DFT results

r2SCAN+rVV10 predicts that a (110)-oriented tetragonal Fe2Co2Ni surface in I4mm (6.9 Å film) has a WF of 4.49 eV.
DFT (r2SCAN) predicts that a (11-20)-oriented trigonal HgBiAs surface in P3m1 (8.2 Å film) has a valence band maximum below the vacuum level of 4.63 eV.